When gallium substituting for cadmium (site 3 of 3) in ordered Cd$_{0.6}$Hg$_{0.4}$Te (R3m) (16.7% Ga substitution) is calculated with PBE, the lattice constant a is 4.729 Å, the lattice constant c is 56.70 Å, the mean distance from the doped site to its 4 nearest neighbours is 2.770 Å and the change in volume per atom is -0.335 %.
We ran PBEsol on tantalum substituting for tungsten in MoSi$_{6}$W$_{2}$ (C222) (1-in-8 replacement) and found that its lattice constant a is 4.599 Å, its lattice constant b is 7.983 Å, its lattice constant c is 6.572 Å, its mean distance from the doped site to its 10 nearest neighbours is 2.632 Å and its change in volume per atom is 0.559 %.